| Compound | Case | Functional | Remark | Overall barrier (without zero-point energy) [eV] |
|---|---|---|---|---|
| inward hopping of Cl atoms at the Ti5Si3(0001) surface with Si/Ti termination | from the most stable adsorbed state of Cl to its most stable absorbed state at depth ≤ 2.15 Å, at 2.1 atoms/nm² | RPBE on rescaled rev-vdW-DF2 geometries | not checked against measurements | 3.99 |